According to r2SCAN+rVV10, Sr2PoTe4 [Cmmm] has a volume of 40.5 Å³ per atom. According to r2SCAN, orthorhombic Ca₃Ga₂Ge₂ (calcium gallium germanide) [Immm] has a volume of 24.0 Å³ per atom. At the GW (G₀W₀@r2SCAN) level, zircon thorium germanate (start: r²SCAN) shows a calculated band gap of 6.67 eV. At the r2SCAN+rVV10 level, orthorhombic molybdenum tetrafluoride [Fddd] shows a calculated least direct gap of 1.98 eV. At the r2SCAN+U level, tetragonal Sr₃Co₂O₄Cl₂ [I4/mmm] shows a volume of 16.4 Å³ per atom. According to HSE06, triclinic BiTe₂Br₄ [P1̄] has a calculated band gap of 1.49 eV. According to HSEsol, BaMgTe2 [I-42d] has a calculated least direct gap of 2.33 eV, a density of 4.81 g/cm³ and an energy above competing phases of 116 meV/atom. According to r2SCAN, triclinic Mg₃Sn₂P₄Te [P1] has a mean electron effective mass of 0.22 electron masses. At the r2SCAN level, ScCrP [Pnma] shows a net magnetic moment of 0.00 μB per atom. According to r2SCAN+rVV10, monoclinic Ca₂La₂Cu₄O₉ (calcium lanthanum copper oxide) [C2/m] has a formation energy of -2.24 eV per atom. At the r2SCAN level, monoclinic Nb₄C₂N [P2/c] shows a net magnetic moment of 0.00 μB per atom. At the HSE06 level, rhombohedral BaZn(CO₃)₂ [R3̄c] shows a calculated least direct gap of 5.93 eV.